DFT results

Task: estimate the PBEsol result for Mg5In [R32].
Answer: theoretical band gap 0.00 eV

Q: What does r2SCAN give for LaYRhNi [Amm2]?
A: The theoretical band gap is 0.00 eV.

Q: What does HSE06 give for PbSnZnBeP₄ [I4̄]?
A: The formation energy is -0.17 eV atom⁻¹.

Q: What does r2SCAN give for Ag₂SI₄ [I4/m]?
A: The lowest optical phonon frequency at Γ (imaginary shown as negative) is 32.33 cm^-1, the average ε_∞ is 6.626 and the zero-frequency electronic refractive index (directional average) is 2.574.

Task: estimate the r2SCAN result for Al₃Ga₂S₈ [C2/m].
Answer: lowest optical phonon frequency at Γ (imaginary shown as negative) 100.3 cm^-1

Task: estimate the HSE06 result for HfSH2 [R3m] (on the lattice of HfSeH2).
Answer: mean nearest-neighbour distance 2.158 Å and average of the 14 shortest interatomic distances from the S site 2.867 Å

Q: What does PBEsol give for SrSiO3 [Pm-3m] (at 5 GPa) (remark: without LO-TO splitting)?
A: The top zone-centre optical mode is 653 cm^-1.

Q: What does r2SCAN+SOC give for TiHf₃CN₃ [Pmmm]?
A: The DOS within ~0.2 eV of E_F is 0.356 states/eV per atom.